Computed values

When a shorted capacitor of wurtzite GaN (0001) between Ta-ended TaC(111) electrodes (8 cation planes thick, rock-salt TaC strained to fit the film, single domain) is calculated with LDA on r2SCAN+rVV10 geometries (remark: not checked against measurements; an interface reacted; a band edge is near the Fermi level in r2SCAN+rVV10, so carriers may spill into the film), the out-of-plane electric field E_film (negative if opposed to the polarization P) is -2.2 MV/cm.
When the Mo(111)/wz-Al0.86Sc0.14N(0001)/Mo(111) heterostructure under short-circuit conditions (8 cation layers, cation-ordered alloy with the minority species in zigzag chains, body-centered cubic Mo strained into lattice match with the film, sharp-interface monodomain model) is calculated with TASK on r2SCAN+rVV10 geometries (remark: not checked against measurements; the electrode is strained by up to 5.8%), the out-of-plane electric field E_film (negative if opposed to the polarization P) is -1.6 MV/cm.
We ran RPBE on r2SCAN+rVV10 geometries on a shorted thin-film capacitor of wurtzite-structured Zn0.67Mg0.33O(0001) with Ta-terminated TaN(111) as top and bottom electrodes (rock-salt TaN contacts strained to fit a film 8 cation layers thick, ordered alloy with the less common cation in zigzag chains, single polarization domain) (remark: not checked against measurements; an interface reacted; carriers spilled into the film in r2SCAN+rVV10, so barriers and fields reflect a pinned band edge, not the interface) and found that its out-of-plane electric field E_film (negative if opposed to the polarization P) is -2.4 MV/cm.
We ran PBEsol on r2SCAN+rVV10 geometries on a shorted capacitor of tetragonal (P4mm) KNbO3 (001) between Ru-ended RuAl(001) electrodes (17 cation planes thick, ending in KO, CsCl-type RuAl strained to fit the film, abrupt single-domain model) (remark: not checked against measurements; the electrode is strained by up to 5.8%; sensitive to the k-mesh; carriers spilled into the film in r2SCAN+rVV10, so barriers and fields reflect a pinned band edge, not the interface) and found that its out-of-plane electric field E_film (negative if opposed to the polarization P) is -1.2 MV/cm.
When a polar Pca2_1 Hf0.5Zr0.5O2(001) slab between two RuAl(110) electrodes held at the same potential (8-cation-plane slab with ordered cations, RuAl in the CsCl structure epitaxially strained to the slab, atomically abrupt contacts, no domain walls, zero of polarization at cubic fluorite) is calculated with r2SCAN+rVV10 (remark: not checked against measurements), the out-of-plane electric field E_film (negative if opposed to the polarization P) is -0.8 MV/cm.
When a shorted capacitor of polar (Pca21) ZrO2 (001) between Mo(110) electrodes (6 cation planes thick, bcc Mo strained to fit the film, abrupt single-domain model, polarization counted from cubic fluorite) is calculated with TASK on r2SCAN+rVV10 geometries (remark: not checked against measurements; the film is so thin that its interfaces distort its middle), the out-of-plane electric field E_film (negative if opposed to the polarization P) is -0.8 MV/cm.
We ran r2SCAN+rVV10 on a shorted VN/PbTiO3/VN ferroelectric capacitor (tetragonal P4mm film, all layers (001)-oriented) (17 cation planes thick, ending in TiO2, rock-salt VN strained to fit the film, abrupt single-domain model) (remark: not checked against measurements; the electrode is strained by up to 5.3%; sensitive to the k-mesh; carriers spilled into the film in r2SCAN+rVV10, so barriers and fields reflect a pinned band edge, not the interface) and found that its out-of-plane electric field E_film (negative if opposed to the polarization P) is -1.8 MV/cm.
When the Al(111)/wz-Al0.67Sc0.33N(0001)/Al(111) heterostructure under short-circuit conditions (8 cation planes thick, ordered alloy with zigzag chains of the rarer cation, fcc Al strained to fit the film, abrupt single-domain model, with 1/3 N added for each outermost cation at its top interface, polarized toward the top interface) is calculated with RPBE on r2SCAN+rVV10 geometries (remark: not checked against measurements; an electrode reconstructed), the out-of-plane electric field E_film (negative if opposed to the polarization P) is 0.0 MV/cm.
When a short-circuited Ag(001)/PbTiO3(001)/Ag(001) capacitor with a tetragonal P4mm film (17 cation planes thick, ending in TiO2, fcc Ag strained to fit the film, abrupt single-domain model) is calculated with PBEsol on r2SCAN+rVV10 geometries (remark: not checked against measurements; the electrode is strained by up to 5.0%; carriers spilled into the film in r2SCAN+rVV10, so barriers and fields reflect a pinned band edge, not the interface), the out-of-plane electric field E_film (negative if opposed to the polarization P) is -3.4 MV/cm.
We ran r2SCAN+rVV10 on a short-circuited Al(001)/PbTiO3(001)/Al(001) capacitor with a tetragonal P4mm film (17 cation planes thick, ending in TiO2, fcc Al strained to fit the film, abrupt single-domain model) (remark: not checked against measurements; sensitive to the k-mesh; carriers spilled into the film in r2SCAN+rVV10, so barriers and fields reflect a pinned band edge, not the interface) and found that its out-of-plane electric field E_film (negative if opposed to the polarization P) is -0.5 MV/cm.
When a polar Pca2_1 ZrO2(001) slab between two WSi2(110) electrodes held at the same potential (8 cation planes thick, tetragonal WSi2 strained to fit the film, abrupt single-domain model, polarization counted from cubic fluorite) is calculated with r2SCAN+rVV10 (remark: not checked against measurements; the electrode is strained by up to 7.2%), the out-of-plane electric field E_film (negative if opposed to the polarization P) is 3.9 MV/cm.
When a shorted TiC/BaTiO3/TiC ferroelectric capacitor (tetragonal P4mm film, all layers (001)-oriented) (16 cation planes thick, ending in TiO2 below and BaO above, rock-salt TiC strained to fit the film, abrupt single-domain model, polarized away from the top interface) is calculated with PBEsol on r2SCAN+rVV10 geometries (remark: not checked against measurements; the electrode is strained by up to 8.2%; sensitive to the k-mesh; carriers spilled into the film in r2SCAN+rVV10, so barriers and fields reflect a pinned band edge, not the interface), the out-of-plane electric field E_film (negative if opposed to the polarization P) is 0.0 MV/cm.
When a shorted capacitor of tetragonal (P4mm) BaTiO3 (001) between Ir(001) electrodes (16 cation planes thick, ending in TiO2 below and BaO above, fcc Ir strained to fit the film, abrupt single-domain model, polarized away from the top interface) is calculated with RPBE on r2SCAN+rVV10 geometries (remark: not checked against measurements; carriers spilled into the film in r2SCAN+rVV10, so barriers and fields reflect a pinned band edge, not the interface), the out-of-plane electric field E_film (negative if opposed to the polarization P) is -0.5 MV/cm.
We ran RPBE on r2SCAN+rVV10 geometries on a short-circuited Pt(001)/PbTiO3(001)/Pt(001) capacitor with a tetragonal P4mm film (17 cation planes thick, ending in PbO, fcc Pt strained to fit the film, abrupt single-domain model, with La in place of all the outermost cations at its top interface, polarized away from the top interface) (remark: not checked against measurements; a band edge is near the Fermi level in r2SCAN+rVV10, so carriers may spill into the film) and found that its out-of-plane electric field E_film (negative if opposed to the polarization P) is -2.4 MV/cm.
When a short-circuited Pd(001)/BaTiO3(001)/Pd(001) capacitor with a tetragonal P4mm film (film of 16 cation planes, TiO2 (bottom) and BaO (top) terminations, fcc Pd electrodes coherently strained to the film, sharp interfaces, monodomain, spontaneously switched from P down to P up) is calculated with LDA on r2SCAN+rVV10 geometries (remark: not checked against measurements), the out-of-plane electric field E_film (negative if opposed to the polarization P) is 0.4 MV/cm.
We ran LDA on r2SCAN+rVV10 geometries on a shorted thin-film capacitor of wurtzite-structured AlN(0001) with Co-terminated CoSi2(001) as top and bottom electrodes (ferroelectric thickness 8 cation layers, mismatch strain applied to fluorite-phase CoSi2, abrupt junctions, one domain) (remark: not checked against measurements; an electrode reconstructed) and found that its out-of-plane electric field E_film (negative if opposed to the polarization P) is -7.4 MV/cm.